Boltzmann equation in r2SCAN, with Se's mass set to 32.1 predicts that Zn<sub>3</sub>SeS<sub>2</sub> [#9] (temperature: 300, mass of: Se, mass: 32.1) has an average lattice thermal conductivity at 300 K (BTE, r2SCAN) with the atomic mass of one element changed of 28.52 W/(m K), a maximum directional κ<sub>L</sub> at 300 K from the r2SCAN phonon Boltzmann transport equation with one element's mass modified of 30.11 W/(m K), a lowest directional κ<sub>L</sub> at 300 K (r2SCAN, phonon BTE, mass of one element altered) of 27.24 W/(m K), a ratio of κ<sub>ph</sub> along the most conductive direction to that along the least conductive at 300 K with one element assigned a different mass (Boltzmann transport, r²SCAN meta-GGA) of 1.11, a direction-averaged κ<sub>L</sub> at 300 K without isotope scattering (r2SCAN phonon BTE, modified atomic mass for one element) of 30.96 W/(m K) and an average phonon linewidth-to-frequency ratio at 300 K from the r2SCAN Boltzmann transport equation with the mass of one element modified of 1.77 %.